Computed values

When an O atom (bonded to 1 In, 1 Ga and 1 Zn; to 1 In, 2 Ga and 1 Zn without the defect; 1.43 Å from the defect) at an O vacancy (charge +2; the missing O was bonded to 1 In and 2 Ga; nearest metals Ga at 2.1 Å, In at 2.2 Å, Ga at 2.4 Å, Zn at 3.0 Å and Ga at 3.0 Å) in amorphous InGaZnO4 (cooled at 270 K/ps) is calculated with DFT (r2SCAN) (remark: such values missed their lab check; a learned potential made the glass; includes a lasting rearrangement of the glass), the quadrupole coupling C_Q of ¹⁷O is 4.60 MHz and the field-gradient asymmetry η is 0.63.